DFT results

Task: estimate the DFT (r2SCAN) result for Y2ScGaN (P4/mmm).
Answer: plasma frequency 3.12 eV, rms Fermi velocity 4.10 ×10⁵ m/s, resistivity times mean free path 20.9 ×10⁻¹⁶ Ω m², lowest plasma frequency 3.07 eV, highest plasma frequency 3.14 eV and resistivity times mean free path along best axis 20.8 ×10⁻¹⁶ Ω m²